Crystal; System; Theory; Remark; Activation barrier (from the adsorbed state) [eV]; Transition-state energy (relative to the separated reactants) [eV]; Reverse barrier (from the adsorbed products) [eV]; Overall barrier (largest rise from any state to a later one, desorption included) [eV]
hydroxylated α-cristobalite SiO₂(101) (single silanols, 4.9 OH/nm²); "reaction O-Zr(C5H5)(NMe2)2* + H2O2 → O-Zr(C5H5)(NMe2)(OOH)* + HNMe2 (co-reactant's ligand exchange; following O-H* + ZrCp(NMe2)3 → O-Zr(C5H5)(NMe2)2* + HNMe2; the grafted Zr is bonded to one O of the surface), 1.63 nm² cell"; HSE06-D3(BJ)//r²SCAN+rVV10 with a ωB97M-V cluster correction; "r2SCAN+rVV10 missed its lab check on barriers; a barrierless path may exist; a lower path may exist"; 0.03; -0.30; 1.02; 0.64